Simulation summary

Task: estimate the WC result for HfSi2GeO8 (Cmmm).
Answer: m_h* (harmonic average over directions) 1.566 mₑ